| Compound | Space group | Case | Theory | Result |
|---|---|---|---|---|
| AlAs3In2 | No. 156 | neutral vacancy on the As sublattice (next to 3 Al and 1 In), 24-atom host supercell | r2SCAN meta-GGA | average outward displacement of the defect's nearest neighbors -0.122 angstrom; maximum host-atom displacement 0.859 angstrom |
| Ag4Br3Cl | Pm-3m | Pb substituting for Ag (next to 6 Br), 1 in 16 | GGA-PBE | calculated widest band gap in the vicinity of the Fermi level 0.983 eV; calculated HOMO-LUMO gap 0.000 eV |
| Ge3Si2Sn | No. 31 | - | GGA-PBE | isotropic aggregate VS 3.204 km/s; elastic Debye temperature θD 363.4 K |
| Hf5TiCr2N8 | I4/mmm | - | PET-OMat-S (machine-learned potential) | isotropic aggregate VS 3.477 km/s; elastic Debye temperature θD 519.7 K |